Simulation summary

Crystal; Space group; Case; Method; Remark; Energy of H2S's fragments side by side in r2SCAN [eV]
CoNiSi4; R-3m; (0001) surface; r²SCAN; on the first side of (0001), S next to Si, H to Co and Si; -1.01
orthorhombic SnNiY; Pnma; (101) face; r²SCAN; on (101), next to Ni and Y; -2.58
Fe3Pt13; Amm2; (010) surface; r²SCAN; on the Fe3Pt5 side of (010), S next to Fe and Pt, H to Pt; -1.89
SrPd2Zn3; P6/mmm; (11-21) surface; r²SCAN; on (11−21), S next to Sr and Zn, H to Pd and Zn; -1.43
orthorhombic In₃PdBa₄; Pmm2; (001) face; r²SCAN; on the first side of (001), S next to Ba, H to Ba and In; -2.24
orthorhombic PtSi; Pnma; (011) surface; r²SCAN; on (011), next to Si; -2.13
Ca3Ni6SiB2; R-3m; (0001) surface; r²SCAN; on (0001), next to Ca and Si; -1.47
tetragonal Au₄Pd₄Zr; I4/mmm; (110) face; r²SCAN; on (110), S next to Au and Pd, H to Au, Pd and Zr; -0.72